DFT results

- InGaZnO$_4$ (amorphous, low density, 5.24 g/cm³), Ga atom (neighbours O at 1.80, 1.82, 1.91 and 1.92 Å; nearest metal In at 3.10 Å; 4.67 Å from the defect) at an O vacancy (charge +1; the missing O was bonded to 1 In, 1 Ga and 2 Zn; nearest metals In at 1.9 Å, Zn at 2.3 Å, Zn at 2.4 Å, Ga at 2.7 Å and Zn at 3.6 Å): HSE06 on r2SCAN geometries (remark: not checked against measurements; a learned potential made the glass; this method's Ga and In couplings were 30 to 70% too small in two measured radicals; the isotropic part lacks core polarization; this form is never the stable one in HSE06) isotropic ⁶⁹Ga hyperfine coupling 85.6 MHz, principal ⁶⁹Ga hyperfine value (smallest in size) 82.3 MHz, principal ⁶⁹Ga hyperfine value (middle in size) 82.7 MHz, principal ⁶⁹Ga hyperfine value (largest in size) 91.9 MHz
- amorphous gallium zinc oxide with an atomic Ga:Zn ratio of 1:1, Ga atom (neighbours O at 1.83, 1.85 and 1.87 Å; nearest metal Zn at 2.88 Å; 1.8 Å from the defect) with the most spin in its sphere at an O vacancy (charge +1; the missing O was bonded to 1 Ga and 2 Zn; nearest metals Ga at 1.8 Å, Zn at 2.1 Å, Zn at 2.2 Å, Ga at 2.9 Å and Ga at 3.3 Å): HSE06 on r2SCAN geometries (remark: not checked against measurements; a learned potential made the glass; this method's Ga and In couplings were 30 to 70% too small in two measured radicals; the isotropic part lacks core polarization; this form is never the stable one in HSE06) isotropic ⁶⁹Ga hyperfine coupling 1127 MHz, principal ⁶⁹Ga hyperfine value (smallest in size) 1082 MHz, principal ⁶⁹Ga hyperfine value (middle in size) 1089 MHz, principal ⁶⁹Ga hyperfine value (largest in size) 1210 MHz
- amorphous indium gallium oxide with an atomic In:Ga ratio of 1:5, Ga atom (neighbours O at 1.88, 1.89, 1.94, 1.98 and 1.99 Å; nearest metal Ga at 2.80 Å; 2.9 Å from the defect) at interstitial H (charge 0; as H on metal; nearest metals Ga at 2.1 Å, Ga at 2.2 Å, Ga at 2.9 Å, Ga at 2.9 Å and In at 3.1 Å): HSE06 on r2SCAN geometries (remark: a learned potential made the glass; the structure isn't a minimum in HSE06; this method's Ga and In couplings were 30 to 70% too small in two measured radicals; the isotropic part lacks core polarization; this form is never the stable one in HSE06) isotropic ⁶⁹Ga hyperfine coupling -24.1 MHz, principal ⁶⁹Ga hyperfine value (smallest in size) -23.5 MHz, principal ⁶⁹Ga hyperfine value (middle in size) -24.3 MHz, principal ⁶⁹Ga hyperfine value (largest in size) -24.5 MHz
- amorphous In-Ga-Zn oxide (In:Ga:Zn = 1:2:1), Ga atom (neighbours O at 1.87, 1.87, 1.90, 1.92 and 2.17 Å; nearest metal Zn at 3.08 Å; 4.19 Å from the defect) at an O vacancy (charge +1; the missing O was bonded to 3 Ga; nearest metals Ga at 1.7 Å, Ga at 2.7 Å, Ga at 3.2 Å, Zn at 3.3 Å and Zn at 3.4 Å): HSE06 on r2SCAN geometries (remark: not checked against measurements; a learned potential made the glass; this method's Ga and In couplings were 30 to 70% too small in two measured radicals; the isotropic part lacks core polarization; this form is never the stable one in HSE06) isotropic ⁶⁹Ga hyperfine coupling 58.2 MHz, principal ⁶⁹Ga hyperfine value (smallest in size) 56.9 MHz, principal ⁶⁹Ga hyperfine value (middle in size) 57.8 MHz, principal ⁶⁹Ga hyperfine value (largest in size) 59.9 MHz
- amorphous gallium zinc oxide with an atomic Ga:Zn ratio of 5:1, Ga atom (neighbours O at 1.79, 1.84 and 1.90 Å; nearest metal Ga at 2.66 Å; 2.11 Å from the defect) with the most spin in its sphere at an O vacancy (charge +1; the missing O was bonded to 3 Ga; nearest metals Ga at 1.9 Å, Ga at 2.1 Å, Ga at 2.4 Å, Ga at 2.4 Å and Ga at 3.2 Å): r²SCAN (remark: not checked against measurements; a learned potential made the glass; this method's Ga and In couplings were 30 to 70% too small in two measured radicals; the isotropic part lacks core polarization; this form is never the stable one in HSE06) isotropic ⁶⁹Ga hyperfine coupling 1086 MHz, principal ⁶⁹Ga hyperfine value (smallest in size) 1019 MHz, principal ⁶⁹Ga hyperfine value (middle in size) 1022 MHz, principal ⁶⁹Ga hyperfine value (largest in size) 1215 MHz
- amorphous Ga2O3, Ga atom (neighbours O at 1.82, 1.84, 1.92 and 2.04 Å; nearest metal Ga at 2.83 Å; 1.94 Å from the defect) at an O vacancy (charge +1; the missing O was bonded to 2 Ga; nearest metals Ga at 1.8 Å, Ga at 1.9 Å, Ga at 2.6 Å, Ga at 3.6 Å and Ga at 3.6 Å): HSE06 on r2SCAN geometries (remark: not checked against measurements; a learned potential made the glass; the structure isn't a minimum in HSE06; this method's Ga and In couplings were 30 to 70% too small in two measured radicals; the isotropic part lacks core polarization; this form is never the stable one in HSE06) isotropic ⁶⁹Ga hyperfine coupling 240 MHz, principal ⁶⁹Ga hyperfine value (smallest in size) 213 MHz, principal ⁶⁹Ga hyperfine value (middle in size) 215 MHz, principal ⁶⁹Ga hyperfine value (largest in size) 291 MHz
- a-In–Ga–Zn–O with cation ratio In:Ga:Zn = 1:4:1, Ga atom (neighbours O at 1.81, 1.88, 1.93 and 1.95 Å; H at 2.13 Å; nearest metal Ga at 2.86 Å; 2.13 Å from the defect) at interstitial H (charge 0; as H on metal; nearest metals Zn at 1.7 Å, Ga at 2.1 Å, Ga at 2.6 Å, Ga at 2.7 Å and Ga at 3.1 Å): LAK on r2SCAN geometries (remark: a learned potential made the glass; the isotropic part lacks core polarization; this form is never the stable one in HSE06) isotropic ⁶⁹Ga hyperfine coupling -87.0 MHz, principal ⁶⁹Ga hyperfine value (smallest in size) -81.0 MHz, principal ⁶⁹Ga hyperfine value (middle in size) -89.0 MHz, principal ⁶⁹Ga hyperfine value (largest in size) -90.0 MHz
- amorphous Ga-Zn oxide (Ga:Zn = 2:1), Ga atom (neighbours O at 1.81, 1.83, 1.86 and 1.96 Å; nearest metal Zn at 2.74 Å; 4.65 Å from the defect) at an O vacancy (charge +1; the missing O was bonded to 3 Ga; nearest metals Ga at 1.8 Å, Ga at 1.9 Å, Ga at 2.7 Å, Ga at 3.4 Å and Zn at 3.4 Å): HSE06 on r2SCAN geometries (remark: not checked against measurements; a learned potential made the glass; this method's Ga and In couplings were 30 to 70% too small in two measured radicals; the isotropic part lacks core polarization; this form is never the stable one in HSE06) isotropic ⁶⁹Ga hyperfine coupling 98.0 MHz, principal ⁶⁹Ga hyperfine value (smallest in size) 95.0 MHz, principal ⁶⁹Ga hyperfine value (middle in size) 95.0 MHz, principal ⁶⁹Ga hyperfine value (largest in size) 104 MHz
- a-In–Ga–Zn–O with cation ratio In:Ga:Zn = 1:3:2, Ga atom (neighbours O at 1.81, 1.84, 1.85 and 1.90 Å; nearest metal Ga at 2.81 Å; 4.28 Å from the defect) at interstitial H (charge 0; as H on metal; nearest metals Zn at 1.7 Å, Ga at 2.8 Å, Ga at 2.8 Å, Zn at 3.0 Å and Zn at 3.1 Å): LAK on r2SCAN geometries (remark: a learned potential made the glass; the structure isn't a minimum in HSE06; the isotropic part lacks core polarization; this form is never the stable one in HSE06) isotropic ⁶⁹Ga hyperfine coupling 30.8 MHz, principal ⁶⁹Ga hyperfine value (smallest in size) 27.6 MHz, principal ⁶⁹Ga hyperfine value (middle in size) 28.1 MHz, principal ⁶⁹Ga hyperfine value (largest in size) 36.6 MHz